First-principles data

Compound & Symmetry & Case & Functional & Remark & Result \\
\hline
Ga6Al2PAs7 & P3m1 & - & DFT-PBEsol & - & unit-cell parameter a 3.975 Å; cell length c 26.19 Å \\
Ga2TeSe & R-3m & (11-20) surface, 7.9 Å film & DFT-PBEsol & - & surface energy σ 0.39 J/m² \\
indium metal (0001) & P6$_3$/mmc & 19.0 Å film & WC & - & near-Fermi-level density of states (DOS, window half-width ≈ 0.2 eV) 0.495 states/eV per atom \\
ZnCaO$_2$ & Cmmm & - & DFT-PBEsol & - & theoretical density 3.804 g/cm^3; average nearest-neighbor distance 2.039 Å; unit-cell parameter a 7.869 Å; lattice parameter b 8.758 Å; cell length c 3.483 Å; average bond length from Ca to its 4 closest atoms 2.220 Å \\
MoPtSe$_3$Te & P3m1 & - & rev-vdW-DF2 & - & unit-cell parameter a 3.488 Å; cell length c 12.63 Å \\
AlGa$_3$O$_6$ & R3 & N substituting for O (N$_{O}$) (site 1 of 2), 8.33% N & HSE06@PBE & - & calculated HOMO-LUMO energy gap ΔE$_{HL}$ 2.198 eV; total spin moment per cell 1 μ_B; highest spin magnetic moment among all atomic sites 0.271 μ_B \\
WPtPd & Imm2 & (100) surface, 4.1 Å film & DFT-PBEsol & - & near-Fermi-level density of states (DOS, window half-width ≈ 0.2 eV) 1.015 states/eV per atom \\
AlTaO4 & Pbcn & (010) surface, 5.6 Å film & DFT-PBE & doubtful: it includes the strain energy of another functional's geometry & surface energy σ 0.91 J/m² \\